First-principles data

Mn<sub>3</sub>BaO<sub>4</sub> [Pmn2<sub>1</sub>], element: Mn; PBEsol+U+V; mean linear-response U 6.58 eV; average intersite interaction V with the ligands from linear-response theory 1.05 eV; d-orbital contribution to the valence band maximum from PBEsol+U+V 26 %
Fe<sub>2</sub>Mn<sub>2</sub>Bi<sub>4</sub>O<sub>11</sub> [P1], element: Mn; PBEsol+U+V; mean linear-response U 7.16 eV; average intersite interaction V with the ligands from linear-response theory 0.88 eV; d-orbital contribution to the valence band maximum from PBEsol+U+V 33 %
Fe<sub>2</sub>O<sub>5</sub>P [I4<sub>1</sub>md], element: Fe; PBEsol+U+V; mean linear-response U 6.94 eV; average intersite interaction V with the ligands from linear-response theory 1.15 eV; d-orbital contribution to the valence band maximum from PBEsol+U+V 33 %
ReTiCa<sub>2</sub>O<sub>6</sub> [P2<sub>1</sub>/c], element: Re; PBEsol+U+V; mean linear-response U 4.27 eV; average intersite interaction V with the ligands from linear-response theory 1.22 eV; d-orbital contribution to the valence band maximum from PBEsol+U+V 46 %
iron(II,III) oxide [C2/m], element: Fe; PBEsol+U+V; mean linear-response U 6.48 eV; average intersite interaction V with the ligands from linear-response theory 1.01 eV; d-orbital contribution to the valence band maximum from PBEsol+U+V 34 %
WMnI<sub>5</sub> [Ama2], element: W; PBEsol+U+V; mean linear-response U 2.98 eV; average intersite interaction V with the ligands from linear-response theory 0.09 eV; d-orbital contribution to the valence band maximum from PBEsol+U+V 30 %
barium monoferrite [P6<sub>3</sub>22], element: Fe; PBEsol+U+V; mean linear-response U 6.35 eV; average intersite interaction V with the ligands from linear-response theory 1.55 eV; d-orbital contribution to the valence band maximum from PBEsol+U+V 13 %
VAlLiF<sub>6</sub> [P-31c], element: V; PBEsol+U+V; mean linear-response U 6.40 eV; average intersite interaction V with the ligands from linear-response theory 1.61 eV; d-orbital contribution to the valence band maximum from PBEsol+U+V 85 %
PdCoK<sub>2</sub>F<sub>6</sub> [P-1], element: Pd; PBEsol+U+V; mean linear-response U 5.67 eV; average intersite interaction V with the ligands from linear-response theory 1.34 eV; d-orbital contribution to the valence band maximum from PBEsol+U+V 40 %
Fe<sub>4</sub>BaRaO<sub>8</sub> [P312], element: Fe; PBEsol+U+V; mean linear-response U 6.35 eV; average intersite interaction V with the ligands from linear-response theory 1.55 eV; d-orbital contribution to the valence band maximum from PBEsol+U+V 13 %
CrPdRbF<sub>6</sub> [F-43m], element: Pd; PBEsol+U+V; mean linear-response U 5.93 eV; average intersite interaction V with the ligands from linear-response theory 1.38 eV; d-orbital contribution to the valence band maximum from PBEsol+U+V 38 %
rubidium ferrite [P2<sub>1</sub>2<sub>1</sub>2<sub>1</sub>], element: Fe; PBEsol+U+V; mean linear-response U 6.43 eV; average intersite interaction V with the ligands from linear-response theory 1.64 eV; d-orbital contribution to the valence band maximum from PBEsol+U+V 13 %